DFT results

Within rev-vdW-DF2, the formation of SiH3* and an adsorbed hydrogen atom from SiH4* on silicon-terminated C49-type TiSi2(021) (Miller indices for a < c < b) is found to have a r(Si···H) of the scissile bond in the transition structure of 1.80 Å, an absolute value of the transition-state imaginary frequency, frozen slab of 162 cm^-1, a net adsorbate charge at the transition state from Bader analysis of -0.38 e and a ZPE difference between transition state and initial state of -0.07 eV.